DFT results

Y2Pd2In [Immm] / r²SCAN / Bader volume averaged over Y sites: 16.5 Å³ / Bader volume averaged over Pd sites: 25.4 Å³ / Bader volume averaged over In sites: 26.6 Å³
La4GeSb2Se [P2/m] / r²SCAN+rVV10 / Bader volume averaged over La sites: 24.2 Å³ / Bader volume averaged over Ge sites: 38.0 Å³ / Bader volume averaged over Sb sites: 43.3 Å³ / Bader volume averaged over Se sites: 35.5 Å³
ScVSi [P4/nmm] / r²SCAN / Bader volume averaged over Sc sites: 11.8 Å³ / Bader volume averaged over V sites: 12.5 Å³ / Bader volume averaged over Si sites: 25.4 Å³
Na2NpPuS4 [No. 10] / r²SCAN / Bader volume averaged over Na sites: 9.6 Å³ / Bader volume averaged over Np sites: 20.9 Å³ / Bader volume averaged over Pu sites: 20.6 Å³ / Bader volume averaged over S sites: 32.8 Å³
Sr2YCu2FeO7 [No. 46] / r²SCAN+U / Bader volume averaged over Sr sites: 16.4 Å³ / Bader volume averaged over Y sites: 11.9 Å³ / Bader volume averaged over Cu sites: 9.6 Å³ / Bader volume averaged over Fe sites: 10.4 Å³ / Bader volume averaged over O sites: 13.5 Å³
Sr6N3I2Cl [P-3m1] / r²SCAN+rVV10 / Bader volume averaged over Sr sites: 19.3 Å³ / Bader volume averaged over N sites: 23.3 Å³ / Bader volume averaged over I sites: 42.8 Å³ / Bader volume averaged over Cl sites: 31.9 Å³
MoBi2S [C2/m] / r²SCAN+rVV10 / Bader volume averaged over Mo sites: 14.7 Å³ / Bader volume averaged over Bi sites: 31.9 Å³ / Bader volume averaged over S sites: 23.4 Å³
La2MnAl3 [No. 194] / r²SCAN / Bader volume averaged over La sites: 23.7 Å³ / Bader volume averaged over Mn sites: 20.2 Å³ / Bader volume averaged over Al sites: 22.2 Å³
Mn2OF3 [Cmcm] / r²SCAN+U / Bader volume averaged over Mn sites: 8.9 Å³ / Bader volume averaged over O sites: 14.1 Å³ / Bader volume averaged over F sites: 13.2 Å³
Heusler YPd2Pb [No. 225] / r²SCAN / Bader volume averaged over Y sites: 14.5 Å³ / Bader volume averaged over Pd sites: 21.2 Å³ / Bader volume averaged over Pb sites: 23.2 Å³
ScFePd6 [No. 123] / r²SCAN / Bader volume averaged over Sc sites: 9.8 Å³ / Bader volume averaged over Fe sites: 10.9 Å³ / Bader volume averaged over Pd sites: 16.6 Å³
KInAs2O7 [No. 2] / r²SCAN / Bader volume averaged over K sites: 20.6 Å³ / Bader volume averaged over In sites: 11.6 Å³ / Bader volume averaged over As sites: 7.9 Å³ / Bader volume averaged over O sites: 16.5 Å³
MgNi2Sn [No. 194] / r²SCAN / Bader volume averaged over Mg sites: 5.8 Å³ / Bader volume averaged over Ni sites: 17.0 Å³ / Bader volume averaged over Sn sites: 21.5 Å³
Y4IrPd3 [No. 123] / r²SCAN / Bader volume averaged over Y sites: 15.0 Å³ / Bader volume averaged over Ir sites: 27.8 Å³ / Bader volume averaged over Pd sites: 26.7 Å³
TiRuZn4 [F-43m] / r²SCAN / Bader volume averaged over Ti sites: 10.8 Å³ / Bader volume averaged over Ru sites: 19.9 Å³ / Bader volume averaged over Zn sites: 12.7 Å³
CsPbDyI6 [No. 149] / r²SCAN+rVV10 / Bader volume averaged over Cs sites: 41.5 Å³ / Bader volume averaged over Pb sites: 26.9 Å³ / Bader volume averaged over Dy sites: 17.4 Å³ / Bader volume averaged over I sites: 55.8 Å³
Ni3P-type Ta3Ge / r²SCAN / Bader volume averaged over Ta sites: 16.9 Å³ / Bader volume averaged over Ge sites: 18.5 Å³
ZnMnSnS4 [No. 74] / r²SCAN / Bader volume averaged over Zn sites: 14.0 Å³ / Bader volume averaged over Mn sites: 11.1 Å³ / Bader volume averaged over Sn sites: 14.6 Å³ / Bader volume averaged over S sites: 25.9 Å³
LaAs2 [No. 14] / r²SCAN+rVV10 / Bader volume averaged over La sites: 22.0 Å³ / Bader volume averaged over As sites: 26.6 Å³
NaTlAg2Te2 [No. 164] / r²SCAN+rVV10 / Bader volume averaged over Na sites: 9.9 Å³ / Bader volume averaged over Tl sites: 29.9 Å³ / Bader volume averaged over Ag sites: 24.2 Å³ / Bader volume averaged over Te sites: 38.0 Å³
Hf2RuAu [No. 123] / r²SCAN / Bader volume averaged over Hf sites: 13.7 Å³ / Bader volume averaged over Ru sites: 21.6 Å³ / Bader volume averaged over Au sites: 23.8 Å³
Hf9Ni11 [No. 87] / r²SCAN / Bader volume averaged over Hf sites: 13.7 Å³ / Bader volume averaged over Ni sites: 16.7 Å³
RbHgNpTe3 [No. 63] / r²SCAN+rVV10 / Bader volume averaged over Rb sites: 29.2 Å³ / Bader volume averaged over Hg sites: 26.8 Å³ / Bader volume averaged over Np sites: 23.6 Å³ / Bader volume averaged over Te sites: 45.4 Å³
LaMg2 [No. 191] / r²SCAN / Bader volume averaged over La sites: 32.3 Å³ / Bader volume averaged over Mg sites: 26.5 Å³
CaAgAu2Ga [No. 119] / r²SCAN / Bader volume averaged over Ca sites: 14.1 Å³ / Bader volume averaged over Ag sites: 19.6 Å³ / Bader volume averaged over Au sites: 27.0 Å³ / Bader volume averaged over Ga sites: 16.8 Å³
NbNiAuAl [No. 99] / r²SCAN / Bader volume averaged over Nb sites: 14.7 Å³ / Bader volume averaged over Ni sites: 16.5 Å³ / Bader volume averaged over Au sites: 21.5 Å³ / Bader volume averaged over Al sites: 6.2 Å³
GaRuO4 [No. 14] / r²SCAN / Bader volume averaged over Ga sites: 7.0 Å³ / Bader volume averaged over Ru sites: 9.7 Å³ / Bader volume averaged over O sites: 11.3 Å³
Pd3ScO6 [No. 65] / r²SCAN / Bader volume averaged over Pd sites: 13.6 Å³ / Bader volume averaged over Sc sites: 8.6 Å³ / Bader volume averaged over O sites: 10.7 Å³
Sc2SbSe [Pmmn] / r²SCAN / Bader volume averaged over Sc sites: 12.0 Å³ / Bader volume averaged over Sb sites: 37.8 Å³ / Bader volume averaged over Se sites: 31.7 Å³
W2Ga3Al4 [No. 12] / r²SCAN / Bader volume averaged over W sites: 25.6 Å³ / Bader volume averaged over Ga sites: 15.8 Å³ / Bader volume averaged over Al sites: 9.2 Å³
HfNiPd2 [No. 123] / r²SCAN / Bader volume averaged over Hf sites: 12.3 Å³ / Bader volume averaged over Ni sites: 13.1 Å³ / Bader volume averaged over Pd sites: 16.9 Å³
ThCo2Ge2 [I4/mmm] / r²SCAN / Bader volume averaged over Th sites: 21.5 Å³ / Bader volume averaged over Co sites: 13.6 Å³ / Bader volume averaged over Ge sites: 17.4 Å³